Computed values

Crystal, Symmetry, Case, Theory, Remark, Result
potassium gold oxide KAuO2, No. 63, uniaxial strain ε = +2% along [001], GGA-PBE, "doubtful: the k-points may have missed a band edge, or a crossing of bands", me* 1.22 m_0
lutetium aluminum niobium oxide Lu4AlNbO10, No. 9, "(001) biaxial strain, ε = +4.5%", MACE-MPA-0 (machine-learned potential), -, elastic strain energy 28.67 meV/atom; mean biaxial stress (tension positive) 5.730 GPa
TaNbO5, P1, P1 order with 33% unlike pairs, GGA-PBEsol, doubtful: the cell may not be fully relaxed, mass per unit volume 6.095 g/cc; average distance from each atom to its closest neighbor 1.925 angstrom; a-axis lattice constant 5.443 angstrom; b-axis length 6.790 angstrom; unit-cell parameter c 8.589 angstrom
indium aluminum nitride In5AlN6, No. 8, -, GGA-PBE, -, ⟨d⟩ from the Al site to its 4 NNs 1.972 angstrom